{"formula": "cubic Cu", "sg": "Fm-3m, cubic", "case": "B_i–S_Cu defect pair, pair at 3.45 Å in a cell of 108 lattice sites, no bridging host atoms, 6 Cu in the first shell of B", "xc": "DFT-r2SCAN", "remark": "not checked against measurements; the lone B has another site of nearly the same energy", "binding energy Eb (positive values indicate an attractive interaction) [eV]": 0.016}